crystal & space group & method & result \\
\hline
rhombohedral Cs₃S₄Sb & R3c & DFT-HSE06 & computed minimum direct band gap 3.43 eV \\
antifluorite Na₂O & - & DFT-HSE06 & computed minimum direct band gap 3.50 eV \\
monoclinic NO₄PV₂ & Cc & r2SCAN+rVV10 & computed minimum direct band gap 0.89 eV \\
rhombohedral Cl₃LiMg & R3̄ & r2SCAN0 & computed minimum direct band gap 8.38 eV; ρ 2.29 g/cm³; formation energy with respect to competing phases 14 meV per atom \\